DFT results

Within GGA-PBE, HfZr3O8 in Pmm2 (-3% biaxial strain in the (001) plane, other dimensions held) is found to have a theoretical smallest direct gap of 4.350 eV.
BiIn₃O₆ in R3 (+1% biaxial strain in the (0001) plane) was studied in LDA, where its theoretical smallest direct gap equals 2.158 eV.
CdHgSeTe in Pmm2 was studied in HSE, where its theoretical smallest direct gap equals 0.211 eV.
Within WC, AlGaIn₂O₆ in P6̄m2 (-1% biaxial strain in the (11-20) plane) is found to have a theoretical smallest direct gap of 2.177 eV.